At the r2SCAN meta-GGA level, the lanthanum zirconium silicide LaZr2Si (Cmcm) shows a formation energy of -0.46 eV/atom.
At the RPA@r2SCAN level, the calcium magnesium hydride Ca2MgH6 (P-3m1) shows a formation energy of -0.46 eV/atom.
According to MACE-MPA-0 (machine-learned potential), YNiPtB2C (Cmme) (1 + 1 superlattice) has a formation energy of -0.60 eV/atom.
At the DFT (PBEsol) level, the cadmium zinc bismuth antimonide CdZn2BiSb (P3m1) (1 + 1 superlattice) shows a formation energy of 0.08 eV/atom.